When Ti5V3O16 in P1 is calculated with HSE06 (remark: doubtful: it includes the strain energy of another functional's geometry), the heat of formation is -2.97 eV atom⁻¹. When the Mg2ZnO3 (010) surface in Ama2 (film thickness 7.9 Å) is calculated with rigid-ion Morse (force field), the surface energy σ is 0.84 J/m².